First-principles data

With BEEF-vdW, we obtain for GaInPd9Ta (I4/mmm, tetragonal) (remark: doubtful: it includes the strain energy of another functional's geometry) an energy of mixing from TaPd9Ga2 and TaPd9In2 in the I4/mmm structure of 2.824 meV/atom.